First-principles data

Within r²SCAN+rVV10, GaONH$_2$ in P2 is found to have an average volume per atom of 8 Å3/atom. Within r²SCAN+rVV10, LaAuI2 in C2/m is found to have a ΔH$_f$ of -1.3 eV atom⁻¹. Al$_2$GaCsAs$_2$Te$_2$ in R3m was studied in HSE06+D3, where its ΔH$_f$ equals -0.4 eV atom⁻¹. Within DFT (r2SCAN), ZrMo3N6 in P63/mcm is found to have a ρ$_{calc}$ of 7.38 g/cm^3, an energy relative to competing phases of 67 meV atom⁻¹, a cohesive energy of 5.88 eV atom⁻¹ and a density of states at the Fermi level of 0.38 per eV per atom. Within DFT (r2SCAN), Os$_2$BaSi$_2$ in I4/mmm is found to have a bulk modulus K of 74 GPa. Al$_7$Zn$_2$Th$_6$CsSi$_7$As$_2$ in P$\bar{6}$m2 (no spin) was studied in DFT (r2SCAN), where its ρ$_{calc}$ equals 6.47 g/cm^3, its cohesive energy equals 4.66 eV atom⁻¹ and its density of states at the Fermi level equals 0.469 per eV per atom. The (100) surface of Ta3NbGeC3S in C2/m was studied in DFT (r2SCAN) (remark: on (100), next to Ge), where its dissociative adsorption barrier of gas-phase H$_2$O (r2SCAN) equals 0.53 eV, its energy barrier for H$_2$O dissociation from the molecularly adsorbed state (r²SCAN) equals 0.67 eV, its r2SCAN transition-state energy for H$_2$O dissociation equals 0.53 eV and its r2SCAN energy of H$_2$O fragments coadsorbed on neighboring sites equals -0.16 eV. Within r²SCAN+rVV10, Mo$_{30}$CsSb$_{12}$P$_{24}$ in Pm is found to have a ΔH$_f$ of -0.5 eV atom⁻¹. A (100)-oriented surface of LaCa$_4$AsTe$_4$ in I4/m was studied in r²SCAN+rVV10, where its surface energy σ equals 0.6 J m-2. Within hybrid DFT (HSE06), Zn$_3$Cu$_2$SiS$_6$ in P31m is found to have a calculated band-gap energy of 2.9 eV. Al$_4$Sr$_7$O$_{12}$Te in P4/mmm was studied in DFT (r2SCAN), where its bulk modulus K equals 113 GPa. Within DFT (r2SCAN), AlBeCu$_2$LiTe$_4$ in Pnma is found to have a shear modulus G of 25 GPa and an E-modulus of 64 GPa. Within DFT (r2SCAN), Ni6RuZn in Fm-3m is found to have a bulk modulus K of 203 GPa. Within DFT (r2SCAN), Ir$_2$RuCsAs$_3$ in C2 is found to have a shear modulus G of 24 GPa and an E-modulus of 60 GPa. A (001)-oriented surface of PaO$_2$(OH)·3H$_2$O in P$\bar{1}$ was studied in r²SCAN+rVV10, where its semilocal ionization energy equals 6.42 eV and its EA (semi-local DFT) equals 2.94 eV. Within DFT (r2SCAN), Ni$_{15}$Mn$_2$La$_2$ in R$\bar{3}$m is found to have an average volume per atom of 13 Å3/atom.